When NaLi3Be2F8 in Pmma is calculated with DFT-r2SCAN, the electronic dielectric constant is 1.87, the wavenumber of the softest optical phonon is 57 cm-1, the maximum zone-center phonon frequency with LO-TO splitting is 958 cm-1 and the inverse effective dielectric constant (1/ε_∞ − 1/ε_0) is 0.399.